WC run on NiPtCo2Si4 in Pm finished: near-Fermi-level density of states (DOS, window half-width ≈ 0.2 eV) = 0.255 states/eV per atom